{"compound": "Fe6Ga4Si3Ge5", "space_group": "Amm2", "method": "optPBE-vdW", "remark": "doubtful: it includes the strain energy of another functional's geometry", "energy of formation [eV/atom]": -0.08}
{"compound": "Ce2Si7", "space_group": "Cmmm", "method": "mBEEF", "remark": "doubtful: it includes the strain energy of another functional's geometry", "energy of formation [eV/atom]": -0.20}
{"compound": "BiInRbCsI6", "space_group": "R3, No. 146", "method": "PBEsol", "energy of formation [eV/atom]": -1.08}
{"compound": "AgPtZrMg", "space_group": "F-43m, No. 216", "method": "PBEsol", "energy of formation [eV/atom]": -0.58}
{"compound": "SnCdAg2Te3Se", "space_group": "Cm, No. 8", "method": "HSE06", "energy of formation [eV/atom]": -0.35}
{"compound": "Y4SrSe5", "space_group": "C2/m, No. 12", "method": "rVV10", "remark": "doubtful: it includes the strain energy of another functional's geometry", "energy of formation [eV/atom]": -1.79}
{"compound": "LaPd3Ge", "space_group": "Imma", "method": "PBEsol", "energy of formation [eV/atom]": -0.72}
{"compound": "Hg2MgS3", "space_group": "Cm, No. 8", "method": "PBEsol", "energy of formation [eV/atom]": -0.60}
{"compound": "InCdRbI4Br2", "space_group": "C2, No. 5", "method": "LAK", "remark": "doubtful: it includes the strain energy of another functional's geometry", "energy of formation [eV/atom]": -1.21}
{"compound": "ZnMgGeO4", "space_group": "Imma, No. 74", "method": "GAM", "remark": "doubtful: it includes the strain energy of another functional's geometry", "energy of formation [eV/atom]": -1.69}
{"compound": "Ba2Mn2Al5In", "space_group": "I4/mmm", "method": "PBEsol", "energy of formation [eV/atom]": -0.18}
{"compound": "ZrTi2V6Mn3", "space_group": "Immm", "method": "HSE06", "energy of formation [eV/atom]": 0.27}